TlNi(BO3)2 in R-3 by r2SCAN+U → size of the spin moment per nickel atom with spin-orbit interaction included 1.13 Bohr magnetons, total spin magnetic moment with spin-orbit coupling 1.00 μB per formula unit